Computed values

HISS predicts that an O vacancy in amorphous InGaZnO4 of low density (5.53 g/cm³) (168-atom sample no. 8) (remark: a learned potential made the glass; not checked against measurements) has a thermodynamic (+2/0) level measured downwards from the conduction band minimum, with the site optimized separately for each charge state of 0.40 eV.
DFT-r2SCAN gives nitrogen substituting for oxygen in amorphous indium gallium zinc oxide (In:Ga:Zn = 4:1:1) (at an O site with original In–O bond lengths of 2.07, 2.10 and 2.23 Å) (remark: a learned potential made the glass; not checked against measurements, and a related check on crystals missed; the RPA puts such levels lower in energy; one site in one model) a (+/-) thermodynamic transition level below the conduction band edge of -0.01 eV.
HISS predicts that nitrogen substituting for oxygen in amorphous indium gallium zinc oxide (In:Ga:Zn = 3:1:1) (at an O position whose bonds to In were 2.12, 2.24, 2.34 and 2.37 Å long before the defect was created) (remark: a learned potential made the glass; not checked against measurements, and a related check on crystals missed; a single hole may be bound too weakly; one site in one model) has a (0/-) thermodynamic transition level below the conduction band edge of 1.03 eV and a (0/-) thermodynamic transition level above the valence band edge of 2.05 eV.
HISS predicts that one N atom replacing one O atom in amorphous Ga-Zn oxide (Ga:Zn atomic ratio 1:1) (O site originally coordinated by two Ga at 1.83 and 1.88 Å and one Zn at 1.99 Å) (remark: a learned potential made the glass; not checked against measurements, and a related check on crystals missed; one site in one model) has a (+/-) thermodynamic transition level below the conduction band edge of 1.73 eV and a (+/-) thermodynamic transition level above the valence band edge of 2.18 eV.
HISS predicts that one N atom replacing one O atom in amorphous Ga-Zn oxide (Ga:Zn atomic ratio 1:5) (O site originally coordinated by two Zn at 1.88 and 1.90 Å and one Ga at 1.98 Å) (remark: a learned potential made the glass; not checked against measurements, and a related check on crystals missed; one site in one model; includes a lasting rearrangement of the glass) has a (+/-) thermodynamic transition level below the conduction band edge of 0.89 eV and a (+/-) thermodynamic transition level above the valence band edge of 2.57 eV.
DFT-r2SCAN gives nitrogen substituting for oxygen in amorphous indium gallium zinc oxide (In:Ga:Zn = 1:3:2) (O site coordinated by one Ga (1.79 Å), two Zn (1.94, 2.10 Å) and one In (2.41 Å) in the pristine host) (remark: a learned potential made the glass; not checked against measurements, and a related check on crystals missed; a single hole may be bound too weakly; one site in one model) a (0/-) thermodynamic transition level below the conduction band edge of 0.64 eV and a (0/-) thermodynamic transition level above the valence band edge of 0.99 eV.
DD-PBE0 gives interstitial O in amorphous In-Ga oxide (In:Ga = 1:1) (at a site where it rests at charge 0 as a peroxide ion, with O bonded to Ga at 2.00 Å, In at 2.16 Å, and O bonded to In at 2.22 Å, In at 2.34 Å, In at 2.53 Å) (remark: a learned potential made the glass; not checked against measurements, and a related check on crystals missed; one site in one model) a (0/2-) thermodynamic transition level below the conduction band edge of 1.34 eV and a (0/2-) thermodynamic transition level above the valence band edge of 2.37 eV.
DD-PBE0 gives Cl on O's site in amorphous In-Ga-Zn oxide (In:Ga:Zn = 1:2:1) (at an O site originally bonded to Ga at 1.85 Å, Zn at 1.94 Å, In at 2.27 Å) (remark: a learned potential made the glass; not checked against measurements; one site in one model) a (+/-) thermodynamic transition level below the conduction band edge of -0.27 eV.